Computed values

## Li3Sc3TiSe8 (R-3m)
r²SCAN shifted to the HSE06 gap results
long-wavelength index of refraction: 2.85
clamped-ion dielectric permittivity ε(∞): 8.12
RI at 589 nm: 3.17
Δn(λ → ∞): 0.365
birefringence value (Δn) at λ = 589 nm: 0.412
direct absorption onset at α = 1 μm⁻¹: 1.41 eV

## rubidium iron protactinium oxide (RbFePaO₄) (Imma)
r²SCAN+U shifted to the HSE06 gap results
long-wavelength index of refraction: 1.92
clamped-ion dielectric permittivity ε(∞): 3.70
RI at 589 nm: 1.97
Δn(λ → ∞): 0.131
birefringence value (Δn) at λ = 589 nm: 0.137
V-number: 27

## gold aluminum sulfide (AuAlS₂) (Cc)
r²SCAN shifted to the HSE06 gap results
long-wavelength index of refraction: 2.47
clamped-ion dielectric permittivity ε(∞): 6.12
RI at 589 nm: 2.63
Δn(λ → ∞): 0.103
birefringence value (Δn) at λ = 589 nm: 0.102
direct absorption onset at α = 1 μm⁻¹: 3.00 eV

## lithium protactinium iodide (LiPaI₆) (C2)
r²SCAN+rVV10 shifted to the HSE06 gap results
long-wavelength index of refraction: 2.19
clamped-ion dielectric permittivity ε(∞): 4.78
RI at 589 nm: 2.38
Δn(λ → ∞): 0.025
birefringence value (Δn) at λ = 589 nm: 0.041
direct absorption onset at α = 1 μm⁻¹: 2.69 eV

## spinel cobalt ferrite (Fd3̄m)
r²SCAN+U shifted to the HSE06 gap results
long-wavelength index of refraction: 2.23
clamped-ion dielectric permittivity ε(∞): 4.96
RI at 589 nm: 2.36
direct absorption onset at α = 1 μm⁻¹: 2.80 eV
theoretical absorption onset relative to the band gap: 1.10 eV
direct absorption onset at α = 10 μm⁻¹: 3.26 eV
experiment: refractive index 2.48 (at 589 nm)

## cesium copper titanium selenide (CsCu₃TiSe₄) (P2₁/m)
r²SCAN+rVV10 shifted to the HSE06 gap results
long-wavelength index of refraction: 2.60
clamped-ion dielectric permittivity ε(∞): 6.75
RI at 589 nm: 2.94
Δn(λ → ∞): 0.273
birefringence value (Δn) at λ = 589 nm: 0.444
direct absorption onset at α = 1 μm⁻¹: 2.51 eV

## C6H4Ag2N8 (Pna21)
r²SCAN+rVV10 shifted to the HSE06 gap results
long-wavelength index of refraction: 1.96
clamped-ion dielectric permittivity ε(∞): 3.86
RI at 589 nm: 2.03
Δn(λ → ∞): 0.435
birefringence value (Δn) at λ = 589 nm: 0.485
V-number: 18

## Sr-Ca-Sn compound SrCaSn (P4/nmm)
r²SCAN shifted to the HSE06 gap results
long-wavelength index of refraction: 3.58
clamped-ion dielectric permittivity ε(∞): 12.8
RI at 589 nm: 3.97
Δn(λ → ∞): 0.233
birefringence value (Δn) at λ = 589 nm: 1.210
direct absorption onset at α = 1 μm⁻¹: 0.99 eV

## CdLiSbF₆ (P312)
r²SCAN shifted to the HSE06 gap results
long-wavelength index of refraction: 1.68
clamped-ion dielectric permittivity ε(∞): 2.83
RI at 589 nm: 1.72
Δn(λ → ∞): 0.003
birefringence value (Δn) at λ = 589 nm: 0.003
V-number: 28

## Tl2Cu2SnBr6 (C2/m)
r²SCAN+rVV10 shifted to the HSE06 gap results
long-wavelength index of refraction: 2.24
clamped-ion dielectric permittivity ε(∞): 5.01
RI at 589 nm: 2.42
Δn(λ → ∞): 0.087
birefringence value (Δn) at λ = 589 nm: 0.137
direct absorption onset at α = 1 μm⁻¹: 2.57 eV

## TlHIF7 (P-1)
r²SCAN shifted to the HSE06 gap + spin-orbit coupling results
long-wavelength index of refraction: 1.67
clamped-ion dielectric permittivity ε(∞): 2.80
RI at 589 nm: 1.70
Δn(λ → ∞): 0.090
birefringence value (Δn) at λ = 589 nm: 0.097
V-number: 34

## sodium silver hafnium selenide (Na₃AgHf₂Se₆) (C2/m)
r²SCAN shifted to the HSE06 gap results
long-wavelength index of refraction: 2.63
clamped-ion dielectric permittivity ε(∞): 6.91
RI at 589 nm: 3.01
Δn(λ → ∞): 0.250
birefringence value (Δn) at λ = 589 nm: 0.492
direct absorption onset at α = 1 μm⁻¹: 2.33 eV

## Rb4PaNp3O12 (C2/m)
r²SCAN shifted to the HSE06 gap results
long-wavelength index of refraction: 2.00
clamped-ion dielectric permittivity ε(∞): 4.00
RI at 589 nm: 2.05
Δn(λ → ∞): 0.041
birefringence value (Δn) at λ = 589 nm: 0.073
V-number: 22

## C15H17N3O2S (P-1)
r²SCAN+rVV10 shifted to the HSE06 gap results
long-wavelength index of refraction: 2.01
clamped-ion dielectric permittivity ε(∞): 4.04
RI at 589 nm: 2.51
Δn(λ → ∞): 0.799
birefringence value (Δn) at λ = 589 nm: 1.751
direct absorption onset at α = 1 μm⁻¹: 2.15 eV

## C₈H₆N₂ (P2₁2₁2₁)
r²SCAN+rVV10 shifted to the HSE06 gap results
long-wavelength index of refraction: 1.89
clamped-ion dielectric permittivity ε(∞): 3.59
RI at 589 nm: 1.97
Δn(λ → ∞): 0.375
birefringence value (Δn) at λ = 589 nm: 0.433
V-number: 14

## Tl2TiO3 (Pnma)
r²SCAN shifted to the HSE06 gap results
long-wavelength index of refraction: 2.27
clamped-ion dielectric permittivity ε(∞): 5.16
RI at 589 nm: 2.39
Δn(λ → ∞): 0.089
birefringence value (Δn) at λ = 589 nm: 0.103
V-number: 13

## SbCl₂F₅ (P1̄)
r²SCAN+rVV10 shifted to the HSE06 gap results
long-wavelength index of refraction: 1.52
clamped-ion dielectric permittivity ε(∞): 2.32
RI at 589 nm: 1.54
Δn(λ → ∞): 0.192
birefringence value (Δn) at λ = 589 nm: 0.203
V-number: 40

## Na2CoAuO4 (Amm2)
r²SCAN+U shifted to the HSE06 gap results
long-wavelength index of refraction: 1.99
clamped-ion dielectric permittivity ε(∞): 3.97
RI at 589 nm: 2.07
Δn(λ → ∞): 0.573
birefringence value (Δn) at λ = 589 nm: 0.658
V-number: 18

## Rb3Ir2H9 (P63/mmc)
r²SCAN shifted to the HSE06 gap results
long-wavelength index of refraction: 1.79
clamped-ion dielectric permittivity ε(∞): 3.20
RI at 589 nm: 1.83
Δn(λ → ∞): 0.166
birefringence value (Δn) at λ = 589 nm: 0.187
V-number: 24

## Sr2HfTiO6 (Fm-3m)
r²SCAN shifted to the HSE06 gap results
long-wavelength index of refraction: 2.07
clamped-ion dielectric permittivity ε(∞): 4.29
RI at 589 nm: 2.12
V-number: 28
direct absorption onset at α = 1 μm⁻¹: 4.44 eV
theoretical absorption onset relative to the band gap: 0.32 eV

## Pb₂Rb₂AsP (P3m1)
r²SCAN+rVV10 shifted to the HSE06 gap results
long-wavelength index of refraction: 3.18
clamped-ion dielectric permittivity ε(∞): 10.1
RI at 589 nm: 3.86
Δn(λ → ∞): 0.428
birefringence value (Δn) at λ = 589 nm: 1.272
direct absorption onset at α = 1 μm⁻¹: 0.93 eV

## Co(BrO₄)₂·6H₂O (P3̄m1)
r²SCAN+rVV10 shifted to the HSE06 gap results
long-wavelength index of refraction: 1.60
clamped-ion dielectric permittivity ε(∞): 2.56
RI at 589 nm: 1.62
Δn(λ → ∞): 0.036
birefringence value (Δn) at λ = 589 nm: 0.036
V-number: 59

## barium yttrium copper sulfide (BaYCuS₃) (Cmcm)
r²SCAN shifted to the HSE06 gap results
long-wavelength index of refraction: 2.40
clamped-ion dielectric permittivity ε(∞): 5.77
RI at 589 nm: 2.54
Δn(λ → ∞): 0.074
birefringence value (Δn) at λ = 589 nm: 0.084
direct absorption onset at α = 1 μm⁻¹: 2.76 eV

## LiFeVP₂O₁₀H₂ (P1)
r²SCAN+U shifted to the HSE06 gap results
long-wavelength index of refraction: 1.84
clamped-ion dielectric permittivity ε(∞): 3.40
RI at 589 nm: 1.90
Δn(λ → ∞): 0.118
birefringence value (Δn) at λ = 589 nm: 0.147
V-number: 19